Computed values

rev-vdW-DF2 run on the reaction IrCp(CO)2* → IrCp(CO)* + CO* on Ir(111) precovered with 5.6 CO per nm², 1.61 nm² cell (remark: this method missed its lab check on clean surfaces' barriers; an adsorbate's ring lies on the surface, and has nearly left its metal) finished: activation barrier from the adsorbed reactant = 0.21 eV